Calculated properties

r2SCAN+rVV10 with HSE06's edges run on CrB-type tantalum monoboride, partner: GaN(10-10) finished: Φ_Bn at the GaN(10−10) interface (r2SCAN+rVV10, HSE06 band edges) = 1.22 eV, hole barrier height Φ_h of the Schottky contact to GaN(10−10), calculated with r2SCAN+rVV10 and HSE06 band-edge positions = 2.03 eV
r2SCAN+rVV10 with HSE06's edges run on barium monogermanide (Cmcm, orthorhombic), partner: GaN(10-10) finished: Φ_Bn at the GaN(10−10) interface (r2SCAN+rVV10, HSE06 band edges) = 0.93 eV, hole barrier height Φ_h of the Schottky contact to GaN(10−10), calculated with r2SCAN+rVV10 and HSE06 band-edge positions = 2.31 eV
r2SCAN+rVV10 with HSE06's edges run on beta-zirconium monosilicide finished: Φ_Bn at the GaN(10−10) interface (r2SCAN+rVV10, HSE06 band edges) = 1.42 eV, hole barrier height Φ_h of the Schottky contact to GaN(10−10), calculated with r2SCAN+rVV10 and HSE06 band-edge positions = 1.82 eV